Computed values

transition-state theory on rev-vdW-DF2//r²SCAN+rVV10 gives the reaction Ti(NMe2)4 → Ti(NMe2)3* + NMe2* (dissociative adsorption) on bare AlN(10-10) facet (surface cell area 0.93 nm²) (remark: r2SCAN+rVV10 missed its lab check on barriers; a lower path may exist; crowded by its periodic images) a log10 of the surface reaction rate constant in s⁻¹, starting from the adsorbed state, at 100 °C of -1.1, a log10 of the surface reaction rate constant in s⁻¹, starting from the adsorbed state, at 200 °C of 1.8, a log10 of the surface reaction rate constant in s⁻¹, starting from the adsorbed state, at 300 °C of 3.7 and a log10 of the surface reaction rate constant in s⁻¹, starting from the adsorbed state, at 400 °C of 5.0.